A (111) film of V (about 8 Å thick, with W for the outermost V) was studied in LDA, where its work function equals 4.39 eV.
Within MS-B86bl, a neutral nitrogen-site vacancy in Zr8ZnN4 [P-1] (26 atoms per supercell) is found to have an average DOS within approximately ±0.4 eV of the Fermi level of 0.658 states/eV per atom.
Within r2SCAN, Hf2S [P-3m1] is found to have a formation enthalpy of -1.15 eV per atom.
Si substituting for Ga (site 1 of 3) in In3Ga3Al2P8 [Pm] (1 in 6) was studied in r2SCAN, where its calculated widest band gap in the vicinity of the Fermi level equals 0.890 eV and its calculated E_gap (HOMO-LUMO) equals 0.000 eV.
A sheet of Cd2SnBr6 [C2/m] (2 layers) was studied in HSE06+D3, where its E_vac − E_CBM equals 3.52 eV.
Within r2SCAN, nitrogen replacing oxygen (site 1 of 2) in ScGe2TaO8 [I-4m2] (sublattice concentration 1/32) is found to have a total spin moment m_s of the cell of 1 μ_B and a largest local spin magnetic moment μ_spin of 0.641 μ_B.
Within HSE06+D3, a sheet of SrO4Cl2 [Ccce] (1 layer) is found to have a calculated bandgap energy of 4.85 eV.
Within optB88-vdW, manganese replacing nickel (site 4 of 4) in Pd3Ni4 [R3m] (25% Mn-doped) is found to have an average DOS within approximately ±0.4 eV of the Fermi level of 1.532 states/eV per atom, a DOS spin polarization near E_F of -34.45 %, a total spin moment m_s of the cell of 6.001 μ_B and a largest local spin magnetic moment μ_spin of 3.167 μ_B.
Germanium replacing gallium in Y2Ir3Ga [R-3m] (sublattice concentration 1/4) was studied in HSE12s+SOC, where its average DOS within approximately ±0.4 eV of the Fermi level equals 0.492 states/eV per atom.
Within r2SCAN, a (10-11) surface slab of Co2PtNi2 (~9 Å thick, indexed on the ordered crystal's axes) is found to have a calculated bandgap energy of 0.00 eV.
Within PBEsol, RuPS [P2_1/c] is found to have a formation enthalpy of -0.71 eV per atom.
Within MACE-MPA-0 (machine-learned potential), Zr5NbBC4 [C2/m] is found to have a shear modulus (VRH average) of 134.6 GPa, an E_VRH of 334.8 GPa, a maximum zone-centre vibrational frequency of the computational cell of 587.4 cm⁻¹, an enthalpy of mixing ΔH_mix from the C2/m end members Zr5NbC5 and Zr5NbB5 of -16.61 meV atom⁻¹, a ν_H of 0.244 and a polycrystalline longitudinal elastic wave velocity v_l of 7.842 km/s.
YTi6Sn4 [R-3m] was studied in r2SCAN, where its formation enthalpy equals -0.48 eV per atom.
The (100) surface of AlB2N2P [I-4m2] (8.9 Å film) was studied in TASK, where its ionization potential (IP) equals 4.17 eV.
the ZrRh2(1 0 0) surface [Pnma] (8.3 Å thick layer) was studied in HSE06, where its average DOS within approximately ±0.2 eV of the Fermi level equals 0.445 states/eV per atom.
the CaPdCuGa2(1 0 0) surface [I-4m2] (8.5 Å thick layer) was studied in HISS, where its work function equals 3.82 eV.
The (110) surface of Zr4AuIn3 [P4/mmm] (4.4 Å film) was studied in r2SCAN, where its average DOS within approximately ±0.2 eV of the Fermi level equals 1.694 states/eV per atom.
Cd substituting for W (14-fold site) in W [Pm-3n] (1 in 32) was studied in r2SCAN, where its ΔE_sub equals 2.80 eV.
ThSi2-type yttrium disilicide [I4_1/amd] was studied in HSE06, where its average DOS within approximately ±0.4 eV of the Fermi level equals 0.331 states/eV per atom.
CrFePt6 [P4/mmm] was studied in PBEsol, where its magnetization M equals 0.89 μB/atom.
Within LDA, Fe6CoNi [P4/mmm] is found to have an average DOS within approximately ±0.4 eV of the Fermi level of 1.126 states/eV per atom, a DOS spin polarization near E_F of -22.85 %, a largest local spin magnetic moment μ_spin of 2.471 μ_B, a spin-orbit-induced magnetic anisotropy energy (positive for an easy axis) of 0.010 meV atom⁻¹, a MAE per unit volume (positive for easy-axis anisotropy) of 0.157 MJ/m³ and a M_orb for the most magnetic atomic species of 0.052 μ_B.
Within PBEsol, the (100) surface of Ti5In2Sb [I4/mmm] (8.3 Å film) is found to have a γ_surf of 1.53 J m-2.
Within BLYP, the FeIr2Pt(1 0 0) surface [I-4m2] (5.7 Å thick layer) (remark: doubtful: it includes the strain energy of another functional's geometry) is found to have a γ_surf of 2.00 J m-2.
the NbW2Mo(1 1 0) surface [F-43m] (9.0 Å thick layer) was studied in TASK, where its work function equals 4.22 eV.
A neutral palladium-site vacancy (site 2 of 5) in MnPd14Au [P4/mmm] (32 atoms per supercell) was studied in r2SCAN, where its average outward relaxation of the first-neighbor shell around the defect equals -0.037 Å and its maximum host-atom displacement equals 0.044 Å.
the Sr6GeN2(0 1 0) surface [C2/m] (10.5 Å thick layer) was studied in r2SCAN+SOC, where its work function equals 2.55 eV.
Within PBEsol+D3(BJ), a neutral gallium interstitial in ordered Ga0.5Al0.5Sb [C222] (24-atom cell, chemical potentials of the pure elements) (remark: doubtful: it includes the strain energy of another functional's geometry) is found to have an E_form of 1.34 eV.
Within HSE06+D3(BJ), ordered Al0.5Ga0.5Te [Cm] is found to have a formation enthalpy of -0.40 eV per atom.
Within WC, the PdCuGa(1 0 0) surface [I4mm] (4.6 Å thick layer) is found to have a work function of 4.46 eV.
Within r2SCAN, the HfPt2(1 0 0) surface [I4/mmm] (8.6 Å thick layer) is found to have a work function of 4.12 eV.
Within r2SCAN, the Ta2Pd3(1 1 0) surface [I4/mmm] (4.0 Å thick layer) is found to have a mean nearest-neighbour (NN) spacing of 2.638 Å, a film thickness t from the outermost nuclear positions of 1.903 Å and a separation of the closest pair of atoms of 2.634 Å.
As substituting for P in Al4N3P [Pm] (1 in 4) was studied in HSE06, where its cell parameter a equals 5.296 Å, its b equals 3.282 Å, its cell parameter along the c axis equals 5.766 Å, its mean dopant-site bond length (CN = 4) equals 2.300 Å and its relative variation of the volume per atom equals 0.742 %.